First-principles data

ordered RbBe₄As₂.₅P₀.₅ (P2/m, no. 10) / PET-MAD-S 1.6 (machine-learned potential) / G_Hill: 46.89 GPa / VRH Young's modulus: 110.8 GPa / highest Gamma-point phonon wavenumber of the calculated cell: 615.5 cm⁻¹ / E_mix (ref. RbBe₄P₃ and RbBe₄As₃, both R3̄m): 1.767 meV per atom / Poisson's ratio (Voigt–Reuss–Hill average): 0.182 / polycrystalline longitudinal sound velocity: 5.601 km s⁻¹
zinc silver fluoride Zn₂AgF₅ (Cmcm, no. 63) / PET-MAD-S 1.6 (machine-learned potential) / G_Hill: 20.03 GPa / VRH Young's modulus: 54.78 GPa / highest Gamma-point phonon wavenumber of the calculated cell: 478.1 cm⁻¹ / Poisson's ratio (Voigt–Reuss–Hill average): 0.367 / polycrystalline longitudinal sound velocity: 4.207 km s⁻¹ / polycrystalline transverse sound velocity: 1.927 km s⁻¹
MgAu₂ZnAl intermetallic (P3m1, no. 156) / PET-OMat-S (machine-learned potential) / G_Hill: 27.90 GPa / VRH Young's modulus: 75.47 GPa / C11: 124.2 GPa / C12: 57.38 GPa / C13: 57.45 GPa / C33: 185.9 GPa
CrPt3 (P63/mmc) / MACE-MPA-0 (machine-learned potential) / G_Hill: 79.73 GPa / VRH Young's modulus: 214.0 GPa / C11: 392.7 GPa / C12: 178.1 GPa / C13: 138.7 GPa / C33: 347.8 GPa
lanthanum yttrium copper oxide LaYCu₄O₈ (I4̄, no. 82) / MACE-MPA-0 (machine-learned potential) / G_Hill: 49.40 GPa / VRH Young's modulus: 133.0 GPa / highest Gamma-point phonon wavenumber of the calculated cell: 555.3 cm⁻¹ / E_mix (ref. LaCu₂O₄ and YCu₂O₄, both I41/a): -1.414 meV per atom / Poisson's ratio (Voigt–Reuss–Hill average): 0.346 / polycrystalline longitudinal sound velocity: 5.841 km s⁻¹
SrCa₂Mg₂Ga₂ intermetallic (R3̄m, no. 166) / PET-OMat-S (machine-learned potential) / G_Hill: 19.73 GPa / VRH Young's modulus: 47.80 GPa / C11: 65.58 GPa / C12: 22.15 GPa / C13: 12.14 GPa / C33: 37.34 GPa
Nb₄Pt intermetallic (C2/m, no. 12) / SevenNet-0 (machine-learned potential) / G_Hill: 21.73 GPa / VRH Young's modulus: 62.57 GPa / Poisson's ratio (Voigt–Reuss–Hill average): 0.440 / polycrystalline longitudinal sound velocity: 4.340 km s⁻¹ / polycrystalline transverse sound velocity: 1.424 km s⁻¹ / Debye characteristic temperature from elastic data: 185.6 K
strontium calcium tin silicide Sr₃Ca₃SnSi₂ (P6̄2c, no. 190) / PET-MAD-S 1.6 (machine-learned potential) / G_Hill: 23.21 GPa / VRH Young's modulus: 57.25 GPa / highest Gamma-point phonon wavenumber of the calculated cell: 230.9 cm⁻¹ / E_mix (ref. SrCaSn and SrCaSi, both P6̄2m): 4.187 meV per atom / Poisson's ratio (Voigt–Reuss–Hill average): 0.233 / polycrystalline longitudinal sound velocity: 4.539 km s⁻¹
TaW₃Mo intermetallic (Fmm2, no. 42) / PET-MAD-S 1.6 (machine-learned potential) / G_Hill: 100.1 GPa / VRH Young's modulus: 258.9 GPa / Poisson's ratio (Voigt–Reuss–Hill average): 0.293 / polycrystalline longitudinal sound velocity: 4.498 km s⁻¹ / polycrystalline transverse sound velocity: 2.433 km s⁻¹ / Debye characteristic temperature from elastic data: 319.0 K
Ru2Ni3Cu2 (R3m) / MACE-MPA-0 (machine-learned potential) / G_Hill: 92.72 GPa / VRH Young's modulus: 240.1 GPa / C11: 365.8 GPa / C12: 144.5 GPa / C13: 108.1 GPa / C33: 314.2 GPa
CaPd₄Sn₂ intermetallic (I4/mcm, no. 140) / PET-OMat-S (machine-learned potential) / G_Hill: 14.03 GPa / VRH Young's modulus: 40.20 GPa / C11: 117.3 GPa / C12: 82.05 GPa / C13: 92.36 GPa / C33: 132.1 GPa
LaY₃Sb₃Bi (Immm, no. 71) / MACE-MPA-0 (machine-learned potential) / G_Hill: 32.70 GPa / VRH Young's modulus: 81.81 GPa / highest Gamma-point phonon wavenumber of the calculated cell: 157.7 cm⁻¹ / E_mix (ref. La₄Sb₃Bi and Y₄Sb₃Bi, both I4/mmm): 16.31 meV per atom / Poisson's ratio (Voigt–Reuss–Hill average): 0.251 / polycrystalline longitudinal sound velocity: 3.922 km s⁻¹
InBP₂ (P3m1, no. 156) / PET-OMat-S (machine-learned potential) / G_Hill: 45.56 GPa / VRH Young's modulus: 115.7 GPa / C11: 118.3 GPa / C12: 40.70 GPa / C13: 66.78 GPa / C33: 214.1 GPa
titanium tantalum germanide Ti₂TaGe₂ (P4/mbm, no. 127) / PET-OMat-S (machine-learned potential) / G_Hill: 90.48 GPa / VRH Young's modulus: 225.9 GPa / C11: 289.2 GPa / C12: 110.6 GPa / C13: 90.34 GPa / C33: 207.7 GPa
FrSnTe3 (P-1) / PET-MAD-S 1.6 (machine-learned potential) / G_Hill: 5.48 GPa / VRH Young's modulus: 14.28 GPa / Poisson's ratio (Voigt–Reuss–Hill average): 0.303 / polycrystalline longitudinal sound velocity: 1.908 km s⁻¹ / polycrystalline transverse sound velocity: 1.014 km s⁻¹ / Debye characteristic temperature from elastic data: 94.73 K
LaH₂I (R3̄m, no. 166) / SevenNet-0+D3(BJ) (machine-learned potential) / G_Hill: 11.23 GPa / VRH Young's modulus: 29.09 GPa / C11: 78.86 GPa / C12: 35.10 GPa / C13: 4.83 GPa / C33: 21.37 GPa